compound; system; method; remark; Co 2p3/2 BE (vs. EF, one-point calibration to experiment) [eV]
bare Co(0001) slab; "surface Co atom (bonded to 9 Co, and to O of the adsorbate; 0.1 Å above the adsorbate-free surface's top heavy atom) beside intact adsorbed H2O2, surface concentration Γ = 1.19 nm⁻²"; RPBE ΔSCF on r2SCAN+rVV10 geometries; "its calibration, in a metal, may not carry over; at best metastable, as a reacted form is lower; about the mean of a spin-split line"; 778.18